TaS$_2$ in R$\bar{3}$m, +2.25% [11$\bar{2}$0]/[1$\bar{1}$00] shear strain by rev-vdW-DF2 → min. optical phonon freq. at Γ (imag. as negative) 219.3 cm^-1
AlAs4GaIn4P2 in Cm, +1.5% biaxial strain in the (001) plane, other dimensions held by r²SCAN → min. optical phonon freq. at Γ (imag. as negative) 48.47 cm^-1
SnTaHf$_2$ in Cmcm by GGA-PBEsol → min. optical phonon freq. at Γ (imag. as negative) 68.00 cm^-1
BaSrAgBi in F-43m, +3% biaxial strain in the (111) plane by GGA-PBEsol → min. optical phonon freq. at Γ (imag. as negative) 41.25 cm^-1